trigonal S$_5$SeTaZr$_2$ [P3m1, #156] / HSE06+D3(BJ) / average DOS within approximately ±0.2 eV of the Fermi level 0.249 states/eV per atom
cubic SrCaAuSb (strontium calcium gold antimonide) [F$\bar{4}$3m, #216], +0.75% [100] uniaxial strain / r2SCAN+rVV10 / atomic volume 28.2 Å^3/atom
tetragonal CaCu$_2$S$_4$Si [I$\bar{4}$2m, #121], -0.8% [100] uniaxial strain / r²SCAN / static dielectric constant 9.7
rhombohedral AlC$_2$LiO$_6$ [R$\bar{3}$, #148] / GGA-PBEsol / m$_e$* 1.09 mₑ
rhombohedral FrRb$_2$Ag$_3$Sb$_2$ (francium rubidium silver antimonide) [R$\bar{3}$m, #166] / MS2 / hole effective mass (harmonic mean over directions) 0.622 mₑ
cubic KTlZn$_2$F$_6$ (potassium thallium zinc fluoride) [Fm$\bar{3}$m, #225] / PET-MAD-S 1.6 (machine-learned potential) / heat of formation -2.62 eV atom⁻¹
orthorhombic ordered BaZn$_{0.75}$Cd$_{0.25}$Sn [Imm2, #44] / r²SCAN (remark: doubtful: the cell and its end members may not have kept one structure) / BaZnSn–BaCdSn mixing energy (P63/mmc endmembers as reference) 5.808 meV per atom
B2NP [I-42d] / EV93 / ε$_∞$ (isotropic average) 7.640 / orientationally averaged refractive index in the long-wavelength limit 2.764 / optical anisotropy Δn (n$_e$ − n$_o$) -0.002
trigonal ClCsO$_6$Ti [P312, #149], (0001) biaxial strain, ε = -1.2% / GGA-PBEsol (remark: without LO-TO splitting) / highest phonon wavenumber at q = 0 (without LO–TO splitting) 758 1/cm
cubic MnSTe [F$\bar{4}$3m, #216] / PET-OMat-S (machine-learned potential) / lowest zone-center optical phonon frequency (negative if imaginary) 105.0 1/cm
orthorhombic Ga$_2$GeO$_5$ [Cmcm, #63] / GGA-PBEsol / lowest zone-center optical phonon frequency (negative if imaginary) 101.3 1/cm / average lattice thermal conductivity at 300 K 4.996 W/(m K) / κ$_l$,avg (300 K, no isotope scattering) 5.011 W/(m K)
rhombohedral ordered In$_{0.25}$Ga$_{0.25}$Al$_{0.5}$N [R3m, #160], (0001) biaxial strain, ε = -2.4% / PET-OMAD-S (machine-learned potential) / energy difference ΔE with respect to the unstrained lattice 16.72 meV per atom / mean biaxial stress (tension positive) -9.764 GPa
tetragonal Ti$_3$Mo$_2$Pt intermetallic [P4/mmm, #123], at a pressure of 6 GPa / HISS / average DOS within approximately ±0.2 eV of the Fermi level 0.791 states/eV per atom
tetragonal TaTi$_2$Mo$_5$ intermetallic [I4/mmm, #139] / EAM (force field) / C$_{44}$ 102.2 GPa / ν$_H$ 0.303 / longitudinal sound velocity v$_l$ (polycrystalline) 5.884 km s⁻¹ / v$_t$ (polycrystal) 3.130 km s⁻¹ / elastic Debye temperature θ$_D$ 411.2 K
monoclinic Na$_2$Cu$_2$ZrS$_4$ (sodium copper zirconium sulfide) [C2/m, #12] / HSE (remark: without LO-TO splitting) / highest phonon wavenumber at q = 0 (without LO–TO splitting) 333 1/cm
monoclinic La$_2$NaO$_5$STa [Pc, #7] / r²SCAN / average distance between each O atom and its closest neighbour 1.978 Å / average distance between each S atom and its closest neighbour 2.586 Å